DFT results

formula; symmetry; system; theory; calculated band gap [eV]
AcN; Fm-3m; start: HSE06; GW (G0W0 from HSE06); 0.8
Ge2 S1 Te1; Cm, no. 8; -; HSE06 hybrid DFT; 1.0